Formula, Space group, Case, Theory, Remark, ΔE_sub [eV]
LiZnSb, Pmmn, "Cd substituting for Li, under +0.5% of biaxial strain in the (100) plane, 1 in 8", LAK, doubtful: it includes the strain energy of another functional's geometry, 1.6
GaAlO3, Cm, "Ti substituting for Ga (4-fold site), 1 in 6", r2SCAN meta-GGA, doubtful: it includes the strain energy of another functional's geometry, -1.4